Calculated properties

When Ca2Co2GeN (Immm) is calculated with r²SCAN, the shear modulus μ is 41.5 GPa, the Young's modulus E is 107 GPa, the Poisson's ratio (μ) is 0.29, the density is 4.57 g/cm^3, the inverse volume compressibility is 77.5 GPa and the universal elastic anisotropy (AU) is 2.2. When RbZnBe3F9 (#188) is calculated with r²SCAN, the shear modulus μ is 23.6 GPa, the Young's modulus E is 61.7 GPa, the Poisson's ratio (μ) is 0.31, the density is 3.10 g/cm^3, the inverse volume compressibility is 53.2 GPa and the universal elastic anisotropy (AU) is 0.01. We ran r2SCAN+U on ZnMnCr2O6 (#146) and found that its shear modulus μ is 103 GPa, its Young's modulus E is 266 GPa, its Poisson's ratio (μ) is 0.30, its density is 5.45 g/cm^3, its inverse volume compressibility is 218 GPa and its universal elastic anisotropy (AU) is 0.04. We ran r²SCAN on Ti3Ir2Sn3 (P-62m) and found that its shear modulus μ is 71.1 GPa, its Young's modulus E is 184 GPa, its Poisson's ratio (μ) is 0.29, its density is 10.3 g/cm^3, its inverse volume compressibility is 149 GPa and its universal elastic anisotropy (AU) is 0.10. We ran r²SCAN on HfZrTiPd4As4 (#6) and found that its shear modulus μ is 54.1 GPa, its Young's modulus E is 143 GPa, its Poisson's ratio (μ) is 0.33, its density is 8.92 g/cm^3, its inverse volume compressibility is 135 GPa and its universal elastic anisotropy (AU) is 0.24. We ran r2SCAN+rVV10 on Cs2Y2PuS6 (C2/m) and found that its shear modulus μ is 20.7 GPa, its Young's modulus E is 52.4 GPa, its Poisson's ratio (μ) is 0.27, its density is 4.29 g/cm^3, its inverse volume compressibility is 36.9 GPa and its universal elastic anisotropy (AU) is 0.89. We ran r2SCAN+rVV10 on C24H30Dy2O18P6 (#2) and found that its shear modulus μ is 9.2 GPa, its Young's modulus E is 23.7 GPa, its Poisson's ratio (μ) is 0.29, its density is 2.28 g/cm^3, its inverse volume compressibility is 17.5 GPa and its universal elastic anisotropy (AU) is 2.5. We ran r²SCAN on Hf3Ni4Sb4 (#121) and found that its shear modulus μ is 71.7 GPa, its Young's modulus E is 180 GPa, its Poisson's ratio (μ) is 0.25, its density is 9.59 g/cm^3, its inverse volume compressibility is 122 GPa and its universal elastic anisotropy (AU) is 0.02.